DFT results

At the HSE06 level, a •In≡P2O dangling bond with an added F, near the Al2O3/InP(001) interface with In termination (depth 0.4 Å in InP from interface 1, upper cation-terminated InP(001)/Al2O3 interface) (remark: one site in one model; the site was built around H, so may be tight; a lower structure may be missing; the passivant also bonds to other atoms; not checked against measurements) shows a binding energy (positive if bound) relative to interstitial F 9.1 Å into the InP (Fermi level at the CBM of InP) of 1.46 eV.